Simulation summary

According to r2SCAN meta-GGA, orthorhombic Pd2RhTi2 (space group Cmcm) has an imaginary part of the dielectric constant due to interband transitions at 0.5 eV of 72, an imaginary part of the dielectric constant due to interband transitions at 0.75 eV of 36, an imaginary part of the dielectric constant due to interband transitions at 1 eV of 15, an imaginary part of the dielectric constant due to interband transitions at 1.25 eV of 11, an imaginary part of the dielectric constant due to interband transitions at 1.5 eV of 11 and an imaginary part of the dielectric constant due to interband transitions at 2 eV of 18.

At the r2SCAN+U level, monoclinic Ga4FeMgO8 (space group Cm) shows a mean Mg Bader volume of 5.1 Å^3, a mean Fe Bader volume of 8.8 Å^3, a mean Ga Bader volume of 7.6 Å^3 and a mean O Bader volume of 12.7 Å^3.

According to r2SCAN+rVV10, monoclinic PtGeSe3 (space group C2/m) has an average volume per atom of 25 Å³ per atom.

According to r2SCAN meta-GGA, NbNi9Sn2 (space group P4/mmm) has a number of electrons in occupied 4d states per Nb atom of 4.3, a normalized first moment of the occupied Nb 4d projected density of states about E_F of -3.76 eV, a number of electrons in occupied 3d states per Ni atom of 8.9, a normalized first moment of the occupied Ni 3d projected density of states about E_F of -2.21 eV, a number of electrons in occupied 5s states per Sn atom of 1.4 and a normalized first moment of the occupied Sn 5s projected density of states about E_F of -8.88 eV.